## Ba2MgPd (No. 160)
DFT (LDA) results
calculated band gap: 0.00 eV

## ordered CuInS1.5Te0.5 (No. 5), +1.2% shear, axes [100] and [010]
DFT-r2SCAN results
calculated band gap: 0.33 eV